CmPS₃ (space group P2₁/c) by r2SCAN+rVV10 -> V/N 21 Å³/atom
Sc₄Mn₄Si₇ (space group I4/mmm) by r2SCAN -> V/N 15 Å³/atom
Au2RuS8 (space group P-1) by optB86b-vdW -> V/N 19 Å³/atom
VCrGe₂ (space group P4mm) by r2SCAN -> V/N 15 Å³/atom
BaAl₂O₃(TeO₃) (space group P1) by r2SCAN -> V/N 17 Å³/atom
ZnBeTe2 (space group P4/nmm) by r2SCAN+rVV10 -> V/N 24 Å³/atom
Ca21Bi8Br18 (space group Fm-3m) by r2SCAN -> V/N 35 Å³/atom
GaGeCO₆ (space group P1) by r2SCAN+rVV10 -> V/N 12 Å³/atom
SrNi₄Si (space group Cmmm) by r2SCAN -> V/N 14 Å³/atom
MgWAg₂ (space group Fm3̄m) by r2SCAN -> V/N 17 Å³/atom
Zn₃PtO₅ (space group Pmn2₁) by r2SCAN -> V/N 12 Å³/atom
Cu₂GaRh₃O₇ (space group P2₁/m), NM calculation by r2SCAN+U -> V/N 12 Å³/atom
Au₂SbI (space group P2₁/m) by r2SCAN+rVV10 -> V/N 28 Å³/atom
Ni₂C (space group P3̄m1) by r2SCAN -> V/N 10 Å³/atom
BaZnSb2O5 (space group Pnma) by r2SCAN -> V/N 18 Å³/atom
Al₂Te₂S (space group Imm2) by r2SCAN+rVV10 -> V/N 30 Å³/atom